Simulation summary

1. Cd$_{2}$ZnS$_{2}$Te (space group No. 156), $\mathrm{V_{Cd}}^{0}$ (site 1 of 4), supercell of 36 atoms: DSH computed E$_{gap}$ (HOMO-LUMO) 0.000 eV